DFT results

compound; space group; functional; result
ScIBr; P21/m; r2SCAN+rVV10; "nearest-neighbour bond length d(Sc–Br) 2.76 Å; nearest-neighbour bond length d(Sc–I) 2.91 Å"
monoclinic RbBa2PuI8 (rubidium barium plutonium iodide); P2/m, No. 10; r2SCAN+U; "nearest-neighbour bond length d(Pu–I) 3.10 Å; nearest-neighbour bond length d(Ba–I) 3.38 Å; nearest-neighbour bond length d(Rb–I) 3.53 Å"
tetragonal Ba2HfS4 (barium hafnium sulfide); I4/mmm, No. 139; r2SCAN+rVV10; "nearest-neighbour bond length d(Hf–S) 2.46 Å; nearest-neighbour bond length d(Ba–S) 3.07 Å"
triclinic C30H48O; P1, No. 1; r2SCAN+rVV10; "nearest-neighbour bond length d(C–H) 1.08 Å; nearest-neighbour bond length d(C–O) 1.22 Å; C–C nearest-neighbor distance 1.34 Å"